DFT results

Mo(C6H6)2 adsorbed on a full inhibitor layer of (dimethylamino)trimethylsilane (bound by SiMe3(NMe2) + H* → SiC3H9* + C2H7N; 2.8 per nm²) on amorphous SiO2 surface bearing 4.1 OH groups per nm² (surface cell area 1.45 nm², p = 10 Pa) was studied in transition-state theory on optB88-vdW//r2SCAN+rVV10 (remark: not checked against measurements; a structure isn't fully relaxed; one patch of a glass that a learned potential made; the slab has a lower form; with estimated vibrations), where its common logarithm of the fraction of sites occupied by the intact molecule at equilibrium at 250 °C, disregarding reactions equals -5.5.